First-principles data

At the rev-vdW-DF2 level, BaGa5(10-10) surface (P6/mmm, #191) (film 7.9 angstroms in thickness) shows a WF of 4.16 eV.